initially bare NiAl(110), after adsorbing 8.7 N per nm², 0.92 nm² cell; r²SCAN+rVV10 (remark: a rebuilt layer, which a real surface needn't reach; from a provisional projection); pre-modification mean ICOHP of the back bonds to Ni that survive, at surface Al that becomes bonded to 2 added N: -1.36 eV; final-state average ICOHP of the unbroken back bonds to Ni of surface Al atoms having 2 added N neighbours: -1.52 eV